DFT results

When S substituting for Cu at the Σ5 (310)[001] symmetric tilt grain boundary in θ-CuAl2 (1.1 solute atoms/nm²) is calculated with LAK + Landauer transport (remark: the same calculation in r2SCAN missed its lab check on pure metals' clean boundaries; may include another fault beside the boundary; may not be converged), the ΔγGB (specific resistance change from the clean GB) is 0.18 fΩ m², the Sharvin-corrected specific resistance is 0.704 fΩ m², the mean electron reflection probability is 39.0 % and the G/A (Landauer) is 0.5544 ×10¹⁵ S/m².
We ran r2SCAN+rVV10 on P42/nmc tetragonal HfO₂ containing 12.5% yttrium and 6.25% molybdenum on the metal sites (fully relaxed, single Hf₂₆Y₄Mo₂O₆₄ SQS) (remark: the tetragonal cell is distorted, and is tetragonal only on average) and found that its density is 9.572 g/cm^3 and its effective frequency of the polar lattice vibrations is 256 1/cm.
We ran HSE06 on r2SCAN geometries on an O atom (bonded to 1 In, 1 Ga and 1 Zn; 3.93 Å from the defect) at an O vacancy holding one H (charge -1; as H on metal; the missing O was bonded to 3 In and 1 Zn; nearest metals In at 2.1 Å, In at 2.1 Å, In at 2.4 Å, Zn at 2.4 Å and Zn at 3.0 Å) in a-InGaZnO₄ (remark: such values missed their lab check; a learned potential made the glass; it may ionize in a larger cell; metals trap two of the electrons, and in HSE06 such forms are almost never as stable as charge +1) and found that its NQCC C_Q for ¹⁷O is 3.70 MHz.
We ran ωB97M-V//r2SCAN+rVV10 on the reaction Hf(SCH3)* + 3 F* → Hf vacancy + HfF3(SCH3)(g) at a top Hf atom (originally bonded to 6 F; already out on the surface, 6.3 Å from its lattice site) on m-HfO₂(1̄11) fluorinated to 18.3 F per nm² (surface: rebuilt, cell area: 1.31 nm²) (remark: not checked against measurements; the surface has many rebuilt forms, and lower ones may exist; the surface is metastable, as it has a lower form) and found that its etch product desorption energy is 2.60 eV.
When the reaction cyclo[CCCH2CH2CHCHCH2CH2]* + O* → cyclo[CCCH2CH2CCHCH2CH2]* + OH* on Ir(100) is calculated with r2SCAN+rVV10//rev-vdW-DF2 (remark: the same calculation in rev-vdW-DF2 missed its lab check), the transition-state energy relative to the separately adsorbed reactants is 1.08 eV.
When one N2 molecule in amorphous As2Se3 (at one cell's lowest site, centred 2.76 Å from the nearest atom of the undisturbed glass, closest contact N to Se 3.13 Å, at rest) is calculated with r2SCAN+rVV10 (remark: a learned potential made the glass), the q_Bader(molecule) is -0.10 e, the length of the intramolecular bond (r_intra) is 1.115 Å, the maximum atomic displacement of the glass is 0.86 Å and the glass deformation energy E_def is 0.13 eV.
When a surface O atom (bonded to Hf, and to Si of the adsorbate; accepting an H bond from O; 0.3 Å below the adsorbate-free surface's top heavy atom) beside the adsorbed product of the step O-H* + SiH3(NiPr2) → O-SiH3* + HNiPr2 on hydroxylated monoclinic HfO2(-111), with 2.3 terminal OH, 2.3 bridging OH and 2.3 H2O per nm² (coverage 0.76 per nm²) is calculated with PBEsol ΔSCF on r2SCAN+rVV10 geometries (remark: its lab check passed, but had no case like this; the product may have lower forms), the binding energy Eb of the oxygen 1s level with respect to the vacuum level of the surface without adsorbates (calibrated to one measured line) is 535.72 eV and the O 1s binding energy shift relative to the substrate peak is 0.83 eV.
We ran r2SCAN meta-GGA on Ba-doped, O-deficient tetragonal Hf₀.₅Zr₀.₅O₂ (P42/nmc) with Ba on 6.25% of cation sites and compensating vacancies on 3.12% of O sites (film constrained in plane to the (111) net of the polar phase, biaxially strained by 0%, own lowest-energy orientation, alloy modeled by one Hf₁₅Zr₁₅Ba₂O₆₂ SQS) (remark: the same calculation in r2SCAN+rVV10 missed its lab check; the tetragonal cell is distorted, and is tetragonal only on average) and found that its average clamped static dielectric constant is 30.2, its clamped out-of-plane static dielectric constant, with the fourfold axis tilted about 55° from the normal is 29.4, its smallest principal static relative permittivity, strain-clamped is 24.2, its intermediate principal component of the static permittivity tensor (clamped) is 30.5 and its greatest principal value of the static relative permittivity tensor at zero strain change is 35.8.
We ran HSE06 on r2SCAN+rVV10 geometries on GaN, layered hexagonal, buckling suppressed by constraint, Fe dopant on 4.17% of cation sites (fully relaxed, single Ga₄₆Fe₂N₄₈ SQS) (remark: not checked against measurements) and found that its valence-band maximum relative to that of the wurtzite phase, aligned at the anions is 0.40 eV and its CBM relative to wurtzite CBM (aligned at the anions) is 0.00 eV.
When an ordered monolayer of the aminosilane C8H21NSi (O-H* + R-SiMe2(NMe2) → O-SiMe2R* + HNMe2, R = butyl) on hydroxylated rutile SnO2(110), with 4.7 terminal OH and 4.7 bridging OH per nm² is calculated with r2SCAN+rVV10 on rev-vdW-DF2 geometries (remark: this kind of calculation missed its lab check; sensitive to the slab's thickness), the energetically most favourable coverage on a per-molecule basis, of 2.33 and 3.11 is 2.33 molecules/nm².
We ran HSE06 on r2SCAN geometries on an O atom (bonded to 1 In and 3 Zn at 1.95 to 2.20 Å) in amorphous In-Ga-Zn oxide (In:Ga:Zn = 2:1:3) (defect-free, quenched sample 4) (remark: such values missed their lab check; a learned potential made the glass) and found that its NQCC C_Q for ¹⁷O is -3.41 MHz.
When the reaction AsH2* → AsH* + H* (decomposition of an adsorbed fragment; the group's H moves to a surface P atom that is three or more bonds from its site, and its As atom bonds to a surface P atom that is three or more bonds from its site) at two bonded surface atoms (Ga-AsH2 and P-H) on otherwise clean GaP(110) (1.25 nm² cell) is calculated with HSE06-D3(BJ)//r2SCAN+rVV10 (remark: not checked against measurements), the E_rxn is 1.52 eV.